Simulation summary

Crystal  Symmetry  Case  Method  Remark  Result
GeAsSe  C2/m  sheet, 2 layers  HSE06+D3  -  theoretical direct band gap 1.493 eV
SnIrHf  -  thin (110)-oriented layer, about 9 Å thick, with Pt for the outermost Ir  HISS+SOC  doubtful: this k-mesh is coarse for a metal  E_vac − E_F 4.51 eV
CdRb2FCl3  Immm  -  HSE12s  -  CBM effective mass 0.46 m₀
Al4Ga3P2As5  I-4m2  neutral antisite phosphorus on the gallium sublattice (P_Ga) (next to 2 As and 2 P), 28-atom cell, from the pure elements  LDA  doubtful: it includes the strain energy of another functional's geometry  E_form 2.37 eV
AgFeS2O8  C2/m  Ti substituting for Fe, 1 in 4  r²SCAN  not the ground state  total spin magnetic moment of the cell 14 Bohr magnetons; largest single-site spin moment (m_max) 3.949 Bohr magnetons
SnAg5  R32  -  GGA-PBEsol  -  average volume per atom 17.6 Å³ per atom
Ru2MnNb  P4/mmm  rhenium dopant on a manganese site (Re_Mn), 1 in 8  PBEsol+DMFT  -  max. long-lived d moment (PM state) 3.569 Bohr magnetons; largest equal-time local magnetic moment of any d shell 3.737 Bohr magnetons
SnCd3K2P4  P1  neutral antisite cadmium on the potassium sublattice (Cd_K) (6-fold site), 30-atom cell  r²SCAN  -  mean outward displacement of first-shell atoms from the defect site -0.087 Å; largest displacement of a host atom 0.240 Å
GaCd2AgS4  Pmn2_1  nickel dopant on a gallium site (Ni_Ga), 1 in 4  r²SCAN  -  energy of substitution 2.16 eV
Nb2MoRu  Fm-3m  neutral N interstitial, 32-atom cell, from the pure elements  PET-OMAD-S (machine-learned potential)  -  E_form -0.78 eV
Ir3RuO8  R-3  neutral antisite ruthenium on the iridium sublattice (Ru_Ir), 24-atom cell  HSE  -  N(E) within ~0.4 eV of E_F 0.448 states/eV per atom
ZnAg2Mg5  Pbam  gallium dopant on a zinc site (Ga_Zn), 1 in 4  HSE12s  -  N(E) within ~0.4 eV of E_F 0.253 states/eV per atom